reaction of adsorbed Si2H6 with adsorbed Cl to give adsorbed SiH3SiH2 and adsorbed HCl on Rh(111) pre-covered with 4.0 Cl atoms per nm², simulation cell of 1.01 nm² in the surface plane by optB88-vdW//rev-vdW-DF2 (remark: the same calculation in rev-vdW-DF2 missed its lab check on clean surfaces' barriers; it may split as it lands; the path may rise further; only an estimate, as no saddle converged; further bonds break past the saddle; the top lies below the separated reactants or products) => ΔE‡ from the separately adsorbed reactants -0.04 eV